Relaxed structures from a DFT study of W on Si's site near the interface of SiO2 on Si3N4

They can include metastable forms and reference structures, such as a clean host or a free molecule. Learned potentials proposed many of the starting structures, and made any amorphous part.

A periodic cell (H11N81O75Si96W, charge +2), relaxed in r2SCAN:
264
Lattice="11.3 0 0 0 11.3 0 0.0291 0.0511 25.4063" pbc="T T T"
O 8.483 8.959 0.111
O 6.303 10.16 0.13
N 1.83 6.522 0.322
Si 6.946 8.679 0.286
Si 3.245 9.763 0.306
O 10.592 10.622 0.34
O 8.996 5.944 0.354
N 10.737 7.875 0.415
Si 9.607 2.16 0.585
O 11.154 2.729 0.613
O 4.915 5.863 0.56
N 4.217 8.396 0.807
N 1.707 9.294 0.883
Si 1.139 1.767 0.963
Si 6.102 4.805 0.992
N 3.792 11.17 1.083
N 8.372 3.097 1.248
Si 3.415 3.774 1.19
Si 5.525 10.943 1.276
O 2.532 2.44 1.362
Si 10.015 6.626 1.406
N 6.275 1.078 1.564
N 5.041 3.505 1.559
N 9.24 0.833 1.798
N 6.621 7.959 1.822
N 11.228 5.487 1.933
Si 10.598 11.104 1.938
Si 1.54 6.12 1.969
Si 7.779 1.622 2.055
N 2.704 4.893 2.238
N 0.667 0.838 2.259
N 7.074 5.287 2.348
Si 5.056 8.453 2.4
Si 1.324 9.195 2.593
Si 5.499 2.192 2.651
Si 8.047 3.92 2.742
N 5.233 10.095 2.795
Si 7.39 6.908 2.946
N 9.153 7.088 2.88
N 10.982 9.723 2.854
Si 3.768 11.041 2.884
N 1.506 7.527 3.045
H 10.278 9.006 2.997
N 7.047 2.609 3.341
Si 10.993 4.601 3.418
H 3.549 7.035 3.496
N 2.406 10.181 3.506
N 4.285 1.314 3.571
N 0.902 3.404 3.667
N 9.497 3.847 3.688
N 4.416 7.51 3.683
Si 0.711 1.685 3.847
Si 2.41 4.221 3.809
H 9.724 1.875 4.113
N 10.459 1.264 4.434
Si 9.662 6.7 4.53
N 11.174 5.98 4.589
N 6.826 7.364 4.56
N 2.443 5.66 4.662
Si 1.354 6.898 4.722
N 1.973 1.133 4.896
N 3.449 3.52 4.96
Si 3.537 1.861 5.103
N 8.431 5.538 5.069
Si 1.905 10.705 5.111
H 7.374 2.469 5.201
Si 5.246 7.202 5.164
Si 9.025 4.004 5.431
N 0.334 10.393 5.652
Si 10.28 0.287 5.778
N 9.277 7.752 5.836
N 8.058 2.692 5.928
Si 3.31 4.985 5.937
Si 7.789 6.825 5.912
N 4.87 5.655 6.002
N 1.866 7.677 6.191
N 3.089 10.124 6.225
N 8.922 10.654 6.26
H 10.864 4.969 6.354
H 5.565 10.662 6.383
N 10.174 4.28 6.623
N 5.078 8.264 6.553
N 4.192 1.52 6.661
Si 3.368 8.507 6.801
Si 9.304 9.06 6.895
Si 4.303 11.114 6.959
N 10.747 0.837 7.296
N 2.271 5.152 7.334
Si 5.794 5.25 7.427
N 7.01 6.529 7.383
Si 0.365 10.622 7.371
Si 7.476 2.465 7.537
N 6.071 3.525 7.627
Si 1.827 6.776 7.738
N 7.71 9.134 7.74
Si 7.99 10.875 7.748
N 6.804 0.848 7.903
Si 6.343 8.114 7.865
N 10.771 9.265 7.936
N 1.644 0.19 8.13
Si 4.686 2.536 8.084
N 0.594 3.143 8.24
Si 10.259 3.775 8.226
N 3.171 7.666 8.316
Si 0.543 1.479 8.401
N 8.937 2.689 8.479
Si 1.964 4.048 8.614
N 4.229 10.826 8.681
N 4.901 5.526 8.84
N 3.274 3.073 8.866
N 0.58 6.936 8.93
Si 5.675 0.352 9.236
N 8.892 11.148 9.181
Si 0.241 8.591 9.303
Si 4.303 6.999 9.45
Si 2.603 10.95 9.429
N 5.626 8.126 9.467
Si 9.412 1.45 9.584
N 10.224 4.837 9.57
H 5.27 4.961 9.598
N 5.108 1.846 9.698
N 1.698 9.532 9.863
N 11.098 1.261 9.959
N 1.716 4.821 10.145
H 9.366 4.823 10.103
Si 0.244 5.721 10.198
N 6.481 10.626 10.291
Si 3.577 2.285 10.413
N 2.423 0.981 10.656
Si 8.067 11.161 10.677
N 10.901 8.675 10.891
Si 5.878 9.121 10.854
N 8.443 1.567 10.972
N 3.87 6.482 11.042
H 8.789 7.038 11.039
Si 2.926 5.011 11.347
Si 0.654 0.855 11.37
Si 1.175 9.202 11.468
N 3.68 3.471 11.704
N 11.162 6.238 11.831
Si 9.965 7.529 11.771
O 7.054 8.729 11.941
N 4.476 9.163 11.917
N 8.716 10.749 12.237
Si 3.768 7.629 12.331
N 0.954 10.672 12.273
N 2.035 7.998 12.397
Si 9.083 1.169 12.49
N 10.791 1.59 12.591
O 2.223 5.394 12.774
Si 1.147 6.599 12.931
O 5.613 4.734 12.985
Si 7.447 9.934 13.011
N 6.098 11.06 13.033
Si 4.524 3.532 13.259
N 9.609 8.145 13.333
Si 4.619 10.246 13.315
H 10.186 8.959 13.53
O 3.278 11.139 13.507
O 5.39 2.229 13.598
O 8.036 1.649 13.66
N 4.649 7.054 13.785
Si 1.72 10.754 13.791
Si 6.509 1.149 13.952
Si 5.996 5.956 13.975
O 7.451 6.738 13.974
Si 0.106 1.872 14.137
O 1.131 3.111 14.238
O 0.838 6.873 14.515
Si 8.416 7.948 14.548
O 0.958 0.582 14.629
O 3.58 3.742 14.609
O 1.539 9.427 14.665
N 7.571 9.449 14.665
N 4.845 9.561 14.912
O 10.211 2.074 15.188
Si 4.511 7.936 15.27
Si 2.23 3.321 15.423
O 6.141 5.174 15.412
Si 1.53 8.023 15.444
O 6.4 0.546 15.475
Si 6.285 10.208 15.639
O 3.042 7.638 15.864
O 9.137 7.813 15.994
O 2.415 1.922 16.283
O 5.623 7.438 16.381
O 1.544 4.41 16.467
Si 10.21 1.988 16.788
Si 6.331 6.016 16.777
O 10.541 5.862 16.882
O 0.796 8.28 16.86
O 8.72 1.581 17.209
O 0.071 0.999 17.316
Si 9.319 6.84 17.263
O 6.149 10.008 17.264
Si 1.681 0.938 17.386
O 10.533 3.407 17.445
Si 0.209 4.675 17.381
O 7.843 6.147 17.369
O 1.993 10.62 17.463
O 5.511 5.224 17.902
Si 1.243 9.292 18.049
O 4.663 2.819 18.41
Si 7.956 1.829 18.594
Si 5.835 10.796 18.642
O 7.253 3.291 18.708
O 9.694 7.555 18.701
O 11.149 9.752 18.75
O 6.827 0.735 18.783
O 2.247 1.587 18.78
Si 5.767 3.935 18.815
O 4.379 0.184 18.853
O 0.594 4.976 18.916
O 2.144 8.421 19.125
Si 3.812 1.669 19.168
Si 10.037 8.898 19.55
O 9.043 1.542 19.76
O 8.634 9.652 19.806
O 6.066 9.832 19.943
O 5.554 4.518 20.321
O 3.788 6.574 20.364
Si 2.451 7.52 20.438
Si 0.712 4.979 20.506
O 3.897 2.165 20.733
O 1.234 6.498 20.821
O 1.82 3.833 20.852
Si 7.403 9.847 20.851
O 10.692 8.83 21.073
Si 4.788 5.614 21.206
Si 8.942 1.009 21.272
O 10.651 4.487 21.317
O 7.674 11.315 21.548
Si 3.103 3.256 21.595
O 10.258 0.144 21.678
O 2.755 8.57 21.663
O 7.339 8.671 21.975
O 8.953 2.407 22.11
O 5.827 6.488 22.057
O 3.881 4.592 22.213
Si 10.832 10.021 22.172
Si 10.051 3.529 22.49
O 1.1 10.436 22.533
O 2.655 2.327 22.886
Si 6.909 7.384 22.865
O 11.316 2.592 23.038
Si 2.195 9.295 22.969
O 1.237 5.338 23.194
O 8.176 6.433 23.231
Si 1.302 1.889 23.526
O 10.124 9.482 23.52
O 9.442 4.296 23.775
O 3.836 6.943 23.824
O 1.329 8.175 23.796
O 3.25 9.889 24.055
W 2.533 5.69 24.237
Si 8.382 5.346 24.43
N 6.286 7.816 24.41
H 9.357 1.699 24.651
O 1.42 1.105 24.877
O 3.092 4.144 24.991
O 6.95 4.75 24.96
Si 4.843 7.299 25.112
Si 10.002 9.322 25.119
Si 1.067 8.074 25.394

A periodic cell (H11N81O75Si96W, charge -1, net moment 1 μB), relaxed in r2SCAN:
264
Lattice="11.3 0 0 0 11.3 0 0.0291 0.0511 25.4063" pbc="T T T"
O 8.489 8.93 0.1
O 6.359 10.207 0.153
O 9.045 5.913 0.343
N 1.924 6.594 0.304
Si 6.943 8.691 0.286
Si 3.227 9.809 0.298
O 10.56 10.638 0.339
N 10.763 7.9 0.422
Si 9.629 2.214 0.666
O 4.995 6.008 0.727
N 4.256 8.496 0.826
O 11.092 2.872 0.883
N 1.693 9.344 0.864
Si 1.141 1.912 0.981
Si 6.09 4.861 1.04
Si 3.467 3.828 1.095
N 3.801 11.214 1.085
N 8.333 3.102 1.266
Si 5.531 10.968 1.278
Si 10.062 6.632 1.377
O 2.543 2.53 1.451
N 6.271 1.105 1.597
N 5.07 3.566 1.663
N 9.254 0.857 1.862
N 11.266 5.528 1.946
Si 1.607 6.146 1.858
N 6.661 8.031 1.865
Si 10.633 11.134 1.914
Si 7.779 1.628 2.079
N 2.755 4.93 2.219
N 0.69 0.884 2.254
N 7.116 5.32 2.385
Si 5.071 8.503 2.387
Si 1.337 9.211 2.556
Si 5.509 2.241 2.675
Si 8.056 3.934 2.748
N 5.241 10.14 2.82
Si 7.423 6.946 2.934
N 9.185 7.101 2.885
H 10.303 9.035 2.934
N 11.003 9.767 2.868
Si 3.775 11.076 2.869
N 1.526 7.558 3.036
N 7.071 2.616 3.39
Si 11.033 4.627 3.386
H 3.599 7.035 3.467
N 2.413 10.21 3.502
N 4.298 1.333 3.597
N 0.935 3.442 3.696
N 9.527 3.875 3.679
N 4.435 7.553 3.689
Si 0.735 1.725 3.821
Si 2.456 4.256 3.75
H 9.725 1.79 4.016
N 10.493 1.331 4.474
Si 9.694 6.708 4.517
N 11.202 5.994 4.61
N 6.858 7.371 4.582
N 2.471 5.681 4.655
Si 1.379 6.921 4.662
N 1.973 1.161 4.918
N 3.469 3.543 4.956
Si 3.541 1.886 5.085
N 8.48 5.541 5.118
Si 5.27 7.222 5.142
Si 1.914 10.731 5.08
H 7.412 2.488 5.176
Si 9.074 3.996 5.401
N 0.35 10.416 5.666
Si 10.306 0.318 5.773
N 9.298 7.769 5.843
N 8.079 2.707 5.93
Si 3.324 4.997 5.909
Si 7.818 6.829 5.915
N 4.882 5.68 6.011
N 1.886 7.689 6.177
N 3.087 10.147 6.233
H 10.949 4.898 6.295
N 8.943 10.683 6.265
H 5.569 10.686 6.404
N 10.242 4.232 6.593
N 5.091 8.282 6.553
N 4.192 1.544 6.675
Si 3.375 8.523 6.774
Si 9.317 9.079 6.877
Si 4.296 11.138 6.954
N 10.755 0.849 7.316
N 2.29 5.165 7.335
Si 5.807 5.274 7.416
N 7.028 6.549 7.396
Si 0.383 10.639 7.367
Si 7.491 2.49 7.521
N 6.084 3.545 7.638
Si 1.843 6.792 7.706
N 7.72 9.16 7.743
Si 8.006 10.894 7.739
Si 6.351 8.134 7.842
N 6.822 0.869 7.911
N 10.782 9.289 7.946
Si 4.696 2.553 8.074
N 1.653 0.204 8.151
Si 10.283 3.784 8.201
N 0.617 3.15 8.272
N 3.179 7.687 8.309
Si 0.554 1.489 8.409
N 8.947 2.715 8.487
Si 1.984 4.067 8.607
N 4.238 10.845 8.689
N 4.916 5.542 8.84
N 3.292 3.095 8.88
N 0.604 6.955 8.926
Si 5.686 0.373 9.227
N 8.898 11.168 9.188
Si 0.258 8.605 9.292
Si 4.308 7.016 9.429
Si 2.62 10.962 9.433
N 10.242 4.855 9.547
N 5.633 8.145 9.46
Si 9.421 1.471 9.58
H 5.295 4.985 9.598
N 5.12 1.861 9.706
N 1.714 9.543 9.873
N 11.104 1.276 9.975
N 1.726 4.835 10.147
H 9.367 4.872 10.051
Si 0.26 5.739 10.178
N 6.484 10.648 10.298
Si 3.588 2.296 10.411
N 2.435 0.99 10.673
Si 8.07 11.18 10.674
Si 5.879 9.137 10.837
N 10.91 8.684 10.886
N 8.452 1.583 10.979
N 3.876 6.494 11.033
H 8.8 7.046 11.026
Si 2.936 5.021 11.342
Si 0.663 0.868 11.375
Si 1.18 9.214 11.464
N 3.674 3.474 11.716
N 11.171 6.246 11.822
Si 9.977 7.536 11.758
O 7.05 8.738 11.933
N 4.476 9.174 11.91
N 8.711 10.759 12.24
Si 3.77 7.637 12.317
N 0.949 10.679 12.279
N 2.04 8.011 12.4
Si 9.086 1.176 12.494
N 10.789 1.602 12.608
O 2.234 5.408 12.773
Si 1.152 6.607 12.925
O 5.599 4.728 12.979
Si 7.442 9.937 13.006
N 6.092 11.063 13.035
Si 4.509 3.527 13.273
N 9.603 8.143 13.321
Si 4.613 10.246 13.31
H 10.181 8.954 13.529
O 3.266 11.132 13.522
O 5.392 2.231 13.608
O 8.036 1.647 13.671
N 4.646 7.053 13.771
Si 1.703 10.752 13.801
O 7.445 6.729 13.945
Si 6.507 1.145 13.96
Si 5.987 5.953 13.963
Si 0.105 1.888 14.154
O 1.155 3.106 14.243
O 0.83 6.875 14.506
Si 8.409 7.933 14.536
O 0.93 0.575 14.631
O 3.579 3.723 14.637
O 1.513 9.427 14.676
N 7.566 9.437 14.658
N 4.84 9.55 14.898
O 10.232 2.142 15.216
Si 4.504 7.927 15.26
O 6.135 5.161 15.389
O 6.397 0.531 15.475
Si 2.226 3.296 15.461
Si 1.513 8.019 15.456
Si 6.276 10.192 15.639
O 3.033 7.634 15.846
O 9.127 7.768 15.974
O 2.381 1.877 16.289
O 5.614 7.414 16.359
O 1.544 4.388 16.503
Si 10.21 1.992 16.82
O 10.503 5.787 16.846
Si 6.307 5.985 16.771
O 0.781 8.24 16.869
O 8.692 1.636 17.172
O 6.116 9.969 17.246
O 0.036 0.937 17.29
O 7.822 6.108 17.339
Si 9.305 6.792 17.252
Si 1.647 0.886 17.411
Si 0.214 4.672 17.444
O 10.601 3.357 17.55
O 1.942 10.564 17.502
O 5.473 5.194 17.871
Si 1.191 9.23 18.106
O 4.616 2.811 18.37
Si 7.918 1.817 18.573
Si 5.793 10.777 18.626
O 6.787 0.715 18.686
O 7.203 3.272 18.692
O 9.669 7.497 18.677
O 11.075 9.693 18.746
O 4.34 0.178 18.789
O 2.211 1.563 18.776
Si 5.715 3.92 18.826
O 0.553 5.094 18.95
Si 3.783 1.661 19.164
O 2.06 8.335 19.169
Si 9.964 8.84 19.569
O 9.007 1.472 19.701
O 8.533 9.558 19.757
O 6 9.815 19.915
O 5.532 4.522 20.306
O 3.771 6.54 20.351
Si 2.44 7.476 20.523
Si 0.695 4.951 20.561
O 3.913 2.15 20.699
O 1.824 3.807 20.746
Si 7.336 9.799 20.845
O 1.239 6.447 20.972
O 10.589 8.747 21.073
Si 8.885 0.973 21.243
Si 4.739 5.578 21.248
O 10.639 4.465 21.349
O 7.588 11.292 21.476
Si 3.039 3.175 21.603
O 10.151 11.333 21.577
O 2.8 8.564 21.666
O 8.809 2.401 22.007
O 7.259 8.637 21.964
O 5.813 6.437 22.065
O 3.822 4.535 22.169
Si 10.804 9.977 22.155
O 1.07 10.334 22.384
Si 10.006 3.424 22.486
O 2.516 2.24 22.778
O 11.132 2.322 22.852
Si 6.849 7.36 22.917
Si 2.173 9.285 22.966
O 8.148 6.433 23.248
O 10.089 9.494 23.517
Si 1.206 2.554 23.681
O 9.341 4.229 23.733
O 1.258 8.202 23.762
O 3.825 7.06 23.855
O 1.123 4.101 24.031
O 3.198 9.939 24.049
W 2.515 5.567 24.053
Si 8.368 5.327 24.436
N 6.263 7.825 24.447
H 9.476 1.73 24.727
O 1.307 1.435 24.869
O 3.536 4.129 24.935
O 6.935 4.78 25.007
Si 4.752 7.314 25.122
Si 10.012 9.315 25.12
Si 1.124 8.034 25.377

A periodic cell (H11N81O75Si96W, charge -4), relaxed in r2SCAN:
264
Lattice="11.3 0 0 0 11.3 0 0.0291 0.0511 25.4063" pbc="T T T"
O 8.47 8.883 -0.001
O 6.355 10.163 0.127
N 1.789 6.421 0.179
Si 6.925 8.637 0.249
Si 3.245 9.749 0.275
O 10.56 10.609 0.344
O 8.972 5.975 0.387
N 10.766 7.877 0.408
Si 9.663 2.212 0.667
O 5.025 6.009 0.836
N 4.248 8.422 0.807
N 1.714 9.26 0.83
O 11.124 2.865 0.889
Si 1.193 1.922 0.977
Si 3.51 3.828 1.108
Si 6.107 4.846 1.101
N 3.816 11.162 1.06
N 8.361 3.09 1.277
Si 5.547 10.933 1.26
Si 10.054 6.636 1.392
O 2.601 2.526 1.486
N 6.298 1.07 1.577
N 5.095 3.549 1.715
Si 1.558 6.08 1.791
N 6.689 8 1.844
N 9.287 0.846 1.859
N 11.221 5.487 1.945
Si 10.666 11.124 1.911
Si 7.806 1.603 2.071
N 0.723 0.875 2.235
N 2.75 4.928 2.193
N 7.146 5.295 2.433
Si 5.082 8.447 2.357
Si 1.355 9.162 2.524
Si 5.536 2.194 2.678
Si 8.08 3.901 2.774
N 5.256 10.088 2.788
Si 3.79 11.029 2.847
Si 7.452 6.938 2.946
N 9.208 7.112 2.903
H 10.323 9.03 2.932
N 11.035 9.749 2.855
N 1.527 7.507 2.984
N 7.098 2.568 3.389
Si 11.04 4.605 3.4
H 3.678 6.923 3.451
N 2.425 10.171 3.47
N 4.331 1.279 3.575
N 0.952 3.426 3.683
N 9.544 3.849 3.703
Si 2.473 4.241 3.727
N 4.465 7.515 3.676
Si 0.762 1.703 3.814
H 9.762 1.806 4.095
N 10.535 1.293 4.484
Si 9.728 6.701 4.533
N 2.505 5.66 4.63
N 11.233 5.976 4.602
Si 1.418 6.9 4.635
N 6.894 7.375 4.582
N 2.015 1.139 4.877
N 3.506 3.525 4.905
Si 3.577 1.867 5.057
N 8.512 5.538 5.131
Si 5.303 7.219 5.144
Si 1.948 10.709 5.063
H 7.482 2.446 5.18
Si 9.109 3.993 5.428
N 0.405 10.412 5.683
Si 10.373 0.312 5.822
N 9.342 7.761 5.848
N 8.152 2.675 5.924
Si 3.359 4.975 5.887
Si 7.854 6.837 5.924
N 4.912 5.675 5.99
N 1.927 7.666 6.147
H 5.632 10.725 6.101
N 3.135 10.129 6.181
H 10.993 4.886 6.33
N 9.013 10.659 6.279
N 5.13 8.288 6.538
N 4.258 1.53 6.61
N 10.281 4.22 6.608
Si 3.409 8.517 6.765
Si 4.418 11.108 6.822
Si 9.391 9.065 6.901
N 2.327 5.125 7.304
N 10.818 0.823 7.365
Si 5.847 5.261 7.397
N 7.051 6.552 7.388
Si 0.46 10.635 7.399
Si 7.544 2.458 7.514
N 6.141 3.544 7.552
Si 1.879 6.755 7.682
N 7.772 9.14 7.745
N 6.888 0.823 7.825
Si 8.083 10.877 7.756
Si 6.382 8.139 7.852
N 10.854 9.265 7.937
Si 4.753 2.548 8.019
N 1.708 0.183 8.21
N 0.671 3.102 8.248
Si 10.336 3.726 8.212
N 3.219 7.647 8.274
Si 0.581 1.446 8.541
N 8.981 2.682 8.494
N 4.385 10.745 8.508
Si 2.035 4.014 8.594
N 4.957 5.521 8.821
N 3.361 3.064 8.858
N 0.633 6.927 8.884
Si 5.732 0.344 9.14
N 8.922 11.15 9.23
Si 0.342 8.587 9.292
Si 4.334 6.986 9.422
Si 2.781 10.897 9.415
N 10.268 4.84 9.522
N 5.648 8.123 9.46
N 5.289 1.889 9.576
H 5.288 4.925 9.57
Si 9.44 1.466 9.657
N 1.79 9.488 9.87
N 11.097 1.346 10.073
H 9.451 4.738 10.106
N 1.76 4.832 10.098
Si 0.288 5.723 10.145
N 6.464 10.633 10.279
Si 3.747 2.19 10.373
N 2.98 0.738 10.607
Si 8.033 11.178 10.687
N 10.923 8.691 10.845
Si 5.841 9.141 10.837
N 8.342 1.584 10.965
N 3.881 6.475 11.015
H 8.81 7.06 10.967
Si 2.947 4.977 11.309
Si 1.155 9.326 11.468
Si 0.639 1.338 11.679
N 3.722 3.454 11.66
Si 9.985 7.551 11.705
N 11.171 6.247 11.777
N 4.437 9.153 11.906
O 6.99 8.735 11.95
Si 3.726 7.624 12.296
N 0.831 10.745 12.287
N 8.577 10.8 12.291
N 2.019 8.032 12.401
Si 8.852 1.237 12.552
O 2.223 5.407 12.723
N 10.437 1.709 12.75
Si 1.144 6.618 12.89
Si 7.33 9.949 13.022
O 5.545 4.654 13.058
N 5.966 11.052 13.058
Si 4.369 3.51 13.295
N 9.566 8.148 13.27
Si 4.493 10.229 13.313
H 10.114 8.985 13.461
O 3.167 11.093 13.596
O 7.755 1.742 13.668
O 5.124 2.169 13.743
N 4.617 7.025 13.765
Si 1.564 10.815 13.787
O 7.411 6.696 13.926
Si 6.302 1.132 14.004
Si 5.947 5.921 13.975
Si 11.237 1.944 14.19
O 0.865 3.251 14.455
O 0.778 6.874 14.473
Si 8.377 7.918 14.489
O 3.389 3.791 14.619
O 0.825 0.647 14.658
N 7.499 9.406 14.662
O 1.36 9.471 14.686
N 4.779 9.524 14.912
Si 4.438 7.904 15.242
O 10.06 2.05 15.3
O 6.116 5.174 15.426
Si 1.432 8.048 15.414
O 6.292 0.491 15.513
Si 2.074 3.376 15.522
Si 6.211 10.151 15.654
O 2.953 7.638 15.789
O 9.11 7.729 15.923
O 2.321 1.934 16.293
O 5.523 7.413 16.385
O 1.506 4.422 16.678
Si 6.263 6.012 16.795
Si 10.138 1.982 16.884
O 0.764 8.246 16.876
O 10.479 5.812 16.955
O 8.653 1.551 17.305
Si 9.272 6.823 17.257
O 6.124 9.957 17.284
Si 1.607 0.925 17.386
O 11.298 0.972 17.378
O 7.769 6.174 17.375
O 1.925 10.61 17.408
O 10.481 3.381 17.557
Si 0.148 4.67 17.61
O 5.439 5.207 17.896
Si 1.234 9.274 18.058
O 4.606 2.793 18.336
Si 7.879 1.829 18.673
O 7.167 3.287 18.715
O 9.601 7.596 18.657
Si 5.786 10.768 18.657
O 4.324 0.151 18.779
O 6.75 0.725 18.814
O 2.203 1.543 18.77
Si 5.673 3.917 18.826
O 11.138 9.706 18.777
Si 3.77 1.645 19.138
O 0.403 4.989 19.131
O 2.249 8.506 19.089
Si 9.978 8.893 19.567
O 8.942 1.569 19.845
O 8.56 9.651 19.784
O 6.014 9.826 19.966
O 5.484 4.501 20.313
O 3.752 6.53 20.362
Si 2.473 7.56 20.424
O 1.156 6.676 20.625
O 3.923 2.14 20.663
O 1.85 3.846 20.721
Si 0.709 5.056 20.803
Si 7.361 9.827 20.882
O 10.566 8.789 21.084
O 10.513 4.487 21.349
Si 4.698 5.557 21.261
Si 8.912 1.002 21.357
O 10.213 0.091 21.617
Si 3.012 3.134 21.579
O 2.86 8.569 21.649
O 7.631 11.288 21.586
O 5.801 6.432 22.03
O 7.267 8.633 21.974
O 8.91 2.367 22.216
O 3.833 4.476 22.194
Si 10.841 10.005 22.155
O 1.115 10.342 22.34
Si 10.046 3.512 22.578
O 1.172 5.417 22.614
O 2.532 2.135 22.722
Si 6.817 7.349 22.9
Si 2.193 9.279 22.932
O 11.298 2.665 23.083
O 8.114 6.434 23.265
O 10.121 9.522 23.513
O 1.239 8.25 23.733
Si 1.472 2.826 23.811
O 9.342 4.286 23.832
O 3.779 6.719 23.919
W 2.337 5.209 23.951
O 3.246 9.875 24.027
N 6.189 7.784 24.422
Si 8.333 5.359 24.479
H 9.503 1.728 24.731
O 1.443 1.51 24.873
O 3.704 4.198 24.969
O 6.915 4.778 25.047
Si 4.701 7.195 25.114
Si 10.016 9.292 25.106
Si 1.132 7.96 25.317
